Q: What does r²SCAN+rVV10 give for C$_{6}$H$_{6}$ClNO$_{2}$S [Cc]?
A: The N 2p orbital occupancy per atom is 4.3, the normalized first moment of the occupied N 2p projected density of states about the VBM is -4.68 eV, the S 3p orbital occupancy per atom is 1.6, the normalized first moment of the occupied S 3p projected density of states about the VBM is -7.18 eV, the Cl 3p orbital occupancy per atom is 5.0 and the normalized first moment of the occupied Cl 3p projected density of states about the VBM is -2.70 eV.